Simulation summary

formula	case	functional	remark	result
BCl3 adsorbed on Ir(111)-(2×2)-O with 0.25 ML O in fcc hollows	coverage 0.98 per nm², intact	rev-vdW-DF2	not checked against measurements; partly dissociated, with a bond stretched by over 18%; a bond of the surface opens	adsorption energy (negative if bound) -1.93 eV
lutetium-doped wurtzite GaN (41.7% of cation sites)	stress-free, one quasi-random Ga28Lu20N48 cell, lowest unconstrained path found for polarization reversal in 48 formula units	r2SCAN+rVV10	-	volume per cation site (at the transition state) 26.70 Å³; c/a ratio (at the transition state) 1.520; calculated band gap (at the transition state) 1.89 eV
Zn-Si co-doped wurtzite AlN with 16.7% Zn and 16.7% Si on the cation sites	(0001) film at +2% biaxial strain, one quasi-random Al32Zn8Si8N48 cell	DFT (LDA)	not checked against measurements	longitudinal sound speed along c at open circuit 9.77 km/s
gas-phase ion-pair formation e⁻ + HCOOMe → CH2OCHO⁺ + H⁻ + e⁻	parent molecule: methyl formate	PBE0-D3(BJ)//ωB97X-D3(BJ)	not checked against measurements	thermochemical threshold energy at 0 K 11.46 eV
few-layer MoSe2 (N = 4, stacking order AbA BcB CbC BcB)	sites lettered from the bottom, anions in capitals	optB86b-vdW	not checked against measurements	valence band maximum relative to the vacuum above -5.217 eV; conduction band minimum relative to the vacuum above -4.258 eV
gaseous OMCTS	name: octamethylcyclotetrasiloxane	ωB97M-V without VV10//ωB97X-D3(BJ)	-	dipole moment 0.00 D; mean static electronic polarizability 28.8 Å³
clean Ru(0001)	intact adsorbed SiMe3(NEt2), coverage 0.99 per nm²	r2SCAN on r2SCAN+rVV10 geometries	-	work function with the adsorbate 3.39 eV
gas-phase dissociative ionization e⁻ + BH2Et → BHEt + H⁺ + 2 e⁻	-	PBE0-D3(BJ)//ωB97X-D3(BJ)	not checked against measurements	thermochemical threshold energy at 0 K 17.89 eV
polar orthorhombic (Pca21) Hf0.5Zr0.5O2 with Sn on 6.25% of the cation sites	stress-free, one quasi-random Hf15Zr15Sn2O64 cell	r2SCAN+rVV10	not checked against measurements	mean optical permittivity 4.88
rutile (TiO2)	titanium-site ruthenium	hybrid DFT (HSE06)	-	distance from the Ru atom to its nearest neighbour, O (charge +4) 1.80 Å; displacement of the Ru atom from the lattice site (charge +4) 0.01 Å; distance from the Ru atom to its nearest neighbour, O (charge +3) 1.86 Å; displacement of the Ru atom from the lattice site (charge +3) 0.00 Å; distance from the Ru atom to its nearest neighbour, O (charge +2) 1.84 Å; displacement of the Ru atom from the lattice site (charge +2) 0.00 Å
freestanding (111)-oriented film of cubic HfO2 (P-43m, 4 cation layers thick)	bare, held to its symmetry	r2SCAN+rVV10	not checked against measurements; keeps its phase only while its symmetry is held	surface energy (mean of both faces) 1.48 J/m²; energy relative to the bulk monoclinic (P21/c) phase 665.3 meV per cation; energy above the lowest structure found for this film 7 meV per cation; magnitude of the difference between its faces' vacuum levels 0.05 eV
substitutional Al at the Si site 2.1 Å below the Sc-terminated ScSi(010) surface	axes c < a < b	rev-vdW-DF2	this method missed its lab check on pure metals; run without spin, though it may be magnetic	substitution energy (Al taken from solid Al, Si returned to solid Si) 0.80 eV